Simulation summary

compound, theory, remark, "E_f(q = 0), H2 gas reference [eV]"
adatom of H on free-standing monolayer WS2 (2H) under 4% biaxial tension, rev-vdW-DF2, depends on the cell's size; the same atoms are lower as another defect; not checked against measurements, 1.63